At the r²SCAN+rVV10 level, H<sub>2</sub>O on the bare (001) surface of anatase TiO<sub>2</sub> (coverage 0.78 per nm², reacted: split into OH (on Ti) and H (on O), 1 O-H bond opened) (remark: the real surface's reconstruction is left out) shows an E<sub>ads</sub>,nl (nonlocal dispersion part of the adsorption energy) of -0.07 eV. At the r²SCAN+rVV10 level, atomic H adsorbed on fluorinated wurtzite ZnO(10-10), with 11.9 F per nm² (at an adsorbate coverage of 0.75 per square nanometre) (remark: a self-trapped state could be lower; the gap nearly closes, so it's sensitive to the cell and method; the surface is metastable, as it has a lower form; a bond of the surface opens) shows an E<sub>ads</sub>,nl (nonlocal dispersion part of the adsorption energy) of -0.06 eV, a change in zero-point energy upon adsorption of 0.32 eV and a largest harmonic wavenumber of the adsorbed species of 3639 cm^-1. At the r²SCAN+rVV10 level, atomic Cl adsorbed on β-Si3N4(0001) with 6.0 Si-H and 6.0 NH per nm² (at an adsorbate coverage of 0.67 per square nanometre) (remark: the gap nearly closes, so it's sensitive to the cell and method) shows an E<sub>ads</sub>,nl (nonlocal dispersion part of the adsorption energy) of -0.13 eV, a change in zero-point energy upon adsorption of 0.02 eV and a largest harmonic wavenumber of the adsorbed species of 120 cm^-1. At the r²SCAN+rVV10 level, GeCl4 adsorbed on bare Ru(0001) (coverage 0.99 per nm², reacted: split into GeCl (on Ru) and 3 × Cl (on Ru), 3 Ge-Cl bonds opened) shows an E<sub>ads</sub>,nl (nonlocal dispersion part of the adsorption energy) of -0.81 eV. According to r²SCAN+rVV10, AlEt3 adsorbed on bare rutile SnO2(110) (coverage 0.78 × 10¹⁴ cm⁻², molecular state) (remark: the gap nearly closes, so it's sensitive to the cell and method; at best metastable, as a reacted form is lower in r2SCAN+rVV10) has an E<sub>ads</sub>,nl (nonlocal dispersion part of the adsorption energy) of -0.61 eV. According to r²SCAN+rVV10, XeF2 adsorbed on bare CoSi2(111), ending in a Si-Co-Si trilayer (coverage 0.91 per nm², reacted: split into Xe (unbound) and 2 × F (on Si), 2 Xe-F bonds opened) has an E<sub>ads</sub>,nl (nonlocal dispersion part of the adsorption energy) of -0.20 eV. According to r²SCAN+rVV10, trimethylindium on a clean cobalt (0001) surface (coverage 1.19 per nm², reacted: split into InCH3 (on Co) and 2 × CH3 (on Co), 2 In-C bonds opened) has an E<sub>ads</sub>,nl (nonlocal dispersion part of the adsorption energy) of -0.66 eV. At the r²SCAN+rVV10 level, the GeH<sub>4</sub> adsorption complex on clean Mo(110) (coverage 0.89 per nm², reacted: split into GeH (on Mo) and 3 × H (on Mo), 3 Ge-H bonds opened) shows an E<sub>ads</sub>,nl (nonlocal dispersion part of the adsorption energy) of -0.32 eV.